Calculated properties

Q: What does r2SCAN give for monoclinic Mn2Ni3Si3 (P2_1/m, No. 11)?
A: The crystallographic density D_x is 6.37 g/cc, the formation energy ΔE_cp relative to the most competing phases is 51 meV per atom, the cohesive energy per atom is 4.77 eV/atom and the D(E_F) is 0.29 per eV per atom.

Q: What does r2SCAN give for tetragonal CTi2Zr (I4/mmm, No. 139)?
A: The E_form is -0.4 eV/atom.

Q: What does r2SCAN give for monoclinic GeMo9 (P2_1/m, No. 11)?
A: The volume is 15 Å^3/atom.

Task: estimate the PBEsol result for TiTaMn4 (P63mc).
Answer: E_form -0.2 eV/atom

Q: What does r2SCAN give for rhombohedral CaHf2N4Zn (R3m, No. 160)?
A: The crystallographic density D_x is 8.56 g/cc and the cohesive energy per atom is 5.90 eV/atom.

Q: What does r2SCAN+U give for monoclinic Fe4Mg3MnMo4O16 (Cm, No. 8)?
A: The E_form is -2.1 eV/atom.

Q: What does the relaxation of a second structure type (r2SCAN+rVV10) give for cubic BrLi (F-43m, No. 216)?
A: The DFT band gap in the rock-salt structure is 5.92 eV.

Q: What does r2SCAN give for monoclinic BNb5Ru4 (P2/m, No. 10)?
A: The net magnetic moment μ is 0.0 μ_B/atom.